Simulation summary

At the r²SCAN level, Co migration by the vacancy mechanism in NbAl3 [I4/mmm] (on Al's site, paired with a vacancy of Al) shows a net Bader charge of the Co atom in the transition state of -0.56 e, a Co magnetic moment at the saddle point of 2.02 μ_B, a defect relaxation volume in the saddle-point configuration of -3.0 Å3, a shortest Co–Al separation in the transition-state geometry of 2.52 Å and a shortest Co–Nb separation in the transition-state geometry of 2.66 Å.
According to r²SCAN, an extra Co atom in amorphous Ge2As3Se5 (charge +3, mean over cells' lowest sites) (remark: a learned potential made the glass; the guest binds to a flaw of the glass in some cells; charge or spin leaves the guest in some cells) has a QTAIM charge of Co of 0.54 e and a net magnetic moment (spin) of 1 μ_B.
According to r²SCAN, amorphous As₂Se₃ with one added Co atom (charge 0, mean over cells) (remark: a learned potential made the glass; the guest binds to a flaw of the glass in some cells) has a Co Bader charge, initial configuration of migration of 0.60 e, a total magnetic moment in the initial state of migration of 2 μ_B, a first-neighbor distance of Co at the starting point of the migration path of 2.32 Å and an E_strain(IS) of the amorphous host, migration of 1.54 eV.
According to r²SCAN on r²SCAN+rVV10 geometries, a surface Co atom (bonded to 9 Co, and to C of the adsorbate; 0.1 Å above the adsorbate-free surface's top heavy atom; one of 3 alike) beside reacted CF2 (split into CF (on Co) and F (on Co)) on bare Co(0001) (coverage 1.19 per nm²) (remark: other products may be lower) has a Bader atomic charge q(Co) in the electronic ground state of 0.09 e, a Bader charge on Co in the core-hole state, including the charge of the hole of -0.02 e, a Co atomic spin moment (ground state) of 1.52 μ_B and a Co local spin moment in the core-ionized state of 0.23 μ_B.
According to r²SCAN on r²SCAN+rVV10 geometries, a Co atom (bonded to 5 C, and to 2 Al and 2 Ru of the surface) of intact adsorbed CoCp2 on clean RuAl(110) slab (coverage 1.00 per nm²) (remark: partly dissociated, with a bond stretched by over 18%; may be in another magnetic state; at best metastable, as a reacted form is lower) has a Bader atomic charge q(Co) in the electronic ground state of -0.07 e, a Bader charge on Co in the core-hole state, including the charge of the hole of -0.06 e and a Bader electrons gained by the adsorbate upon core-hole creation (overestimates the charge transfer) of 0.90.
According to r²SCAN, Co diffusing by the vacancy mechanism in cubic AuAl₂ (purple plague) [Fm-3m] (on Al's site, paired with a vacancy of Al) has a Bader charge on Co in the most stable configuration of -0.48 e, a magnetic moment of Co in the lowest-energy state of 1.38 μ_B, a relaxation volume in the lowest-energy state of -6.1 Å3, a minimum Co-Al distance in the ground state of 2.60 Å and a minimum Co-Au distance in the ground state of 2.98 Å.
According to r²SCAN, amorphous Nb₂O₅ with one added Co atom (charge 0, mean over cells' lowest sites) (remark: a learned potential made the glass; charge or spin leaves the guest in some cells) has a QTAIM charge of Co of 0.93 e and a net magnetic moment (spin) of 1 μ_B.
At the r²SCAN on r²SCAN+rVV10 geometries level, a Co atom (bonded to 3 C and Co, and to Rh of the surface) of intact adsorbed dicobalt hexacarbonyl tert-butylacetylene on uncovered (111) face of rhodium (coverage 1.01 per nm²) (remark: partly dissociated, with a bond stretched by over 18%; at best metastable, as a reacted form is lower) shows a Bader atomic charge q(Co) in the electronic ground state of 0.49 e, a Bader charge on Co in the core-hole state, including the charge of the hole of 0.35 e and a Bader electrons gained by the adsorbate upon core-hole creation (overestimates the charge transfer) of 0.99.
According to r²SCAN, an added Co atom in a-SiCN:H (H content 21 at.%) (charge +2, mean over cells' lowest sites) (remark: the glass is a bond-switching model; the guest binds to a flaw of the glass in some cells) has a QTAIM charge of Co of 0.61 e and a net magnetic moment (spin) of 2 μ_B.
According to r²SCAN, an extra Co atom in amorphous ZrSiO4 (charge -1, mean over cells' lowest sites) (remark: a learned potential made the glass) has a QTAIM charge of Co of 0.34 e and a net magnetic moment (spin) of 1 μ_B.
According to r²SCAN, Co diffusing by the vacancy mechanism in tetragonal IrO₂ (iridium oxide) [P4₂/mnm] (on Ir's site, paired with a vacancy of Ir) has a Bader charge on Co in the most stable configuration of 1.60 e, a magnetic moment of Co in the lowest-energy state of 2.75 μ_B, a relaxation volume in the lowest-energy state of -5.5 Å3 and a minimum Co-O distance in the ground state of 1.96 Å.
At the r²SCAN level, amorphous SrTiO₃ with one added Co atom (charge +3, mean over cells' lowest sites) (remark: a learned potential made the glass) shows a QTAIM charge of Co of 1.48 e and a net magnetic moment (spin) of 3 μ_B.
At the r²SCAN level, Co diffusing by the vacancy mechanism in cubic AlIr [Pm-3m] (on Al's site, paired with a vacancy of Al) shows a Bader charge on Co in the most stable configuration of 0.53 e, a magnetic moment of Co in the lowest-energy state of 2.04 μ_B, a relaxation volume in the lowest-energy state of -8.3 Å3, a minimum Co-Ir distance in the ground state of 2.60 Å and a minimum Co-Al distance in the ground state of 2.94 Å.